r2SCAN predicts that tetragonal (P42/nmc) HfO2 with La on 6.25% of the cation sites and Ta on 6.25% of the cation sites (stress-free, one quasi-random Hf28La2Ta2O64 cell) (remark: the same calculation in r2SCAN+rVV10 missed its lab check; the tetragonal cell is distorted, and is tetragonal only on average) has a ⟨ε^S⟩, static relative permittivity of 34.0, a smallest principal component of the clamped static dielectric tensor of 20.7, an intermediate principal value of the clamped static dielectric tensor of 39.3 and a largest principal static relative permittivity ε^S of 41.9.

rev-vdW-DF2 gives aluminum with 2 N(CH$_3$)$_2$ ligands on the Al/Ni-terminated NiAl(110) surface a shortest Al-Ni distance (adsorbate Al, surface Ni) of 2.38 Å, a shortest Al_ads–Al_surf distance of 2.64 Å, a shortest N-Al distance (adsorbate N, surface Al) of 2.23 Å, an Al–N bond length in the adsorbate of 1.90 Å and a C–N bond length in the adsorbate of 1.47 Å.

HSE06 ΔSCF on r2SCAN geometries gives a Ga atom (neighbours O at 1.81, 1.83 and 1.84 Å; H at 1.65 Å; nearest metal Zn at 2.91 Å; 1.65 Å from the defect) at an O vacancy holding one H (charge -1; as H on metal; the missing O was bonded to 1 In, 1 Ga and 2 Zn; nearest metals Zn at 2.0 Å, Ga at 2.0 Å, In at 2.1 Å, Zn at 2.3 Å and Zn at 3.4 Å) in amorphous In-Ga-Zn-O (In:Ga:Zn = 1:1:2) (remark: not checked against measurements; a learned potential made the glass; it may ionize in a larger cell; metals trap two of the electrons, and in HSE06 such forms are almost never as stable as charge +1; without the cell's charged background, about 0.2 eV higher per unit of positive charge) a Ga 2p BE shift vs. mean Ga BE of the defect-free film of -0.22 eV.

LDA predicts that boron-doped wurtzite Al$_{0.75}$Sc$_{0.25}$N (8.33% of cation sites) (zero stress, one Al$_{32}$Sc$_{12}$B$_4$N$_{48}$ special quasirandom structure (SQS), single-domain) (remark: not checked against measurements) has an elastic stiffness C$_{11}$ of 297 GPa, an elastic stiffness C$_{12}$ of 144 GPa, an elastic stiffness C$_{13}$ of 126 GPa, an elastic stiffness C$_{33}$ of 224 GPa and an elastic stiffness C$_{44}$ of 98 GPa.